Simulation summary

At the DFT-PBE level, Al2PAs (space group R3m) (under uniaxial strain of +1.5% in the [11-20] direction) shows an average transverse strain of -0.370 %.

At the PBE+D3(BJ) level, tetragonal BiOI (space group P4/nmm) (-0.8% biaxial strain in the (001) plane) shows a static dielectric constant of 37.

According to PBEsol+D3, the cadmium zinc telluride CdZnTe2 (space group R3m) has a bulk modulus K of 52 GPa.

According to DFT-PBEsol, TaGaB4 (space group Pmmm) (remark: doubtful: it includes the strain energy of another functional's geometry) has a ΔE_f of -0.1 eV/atom.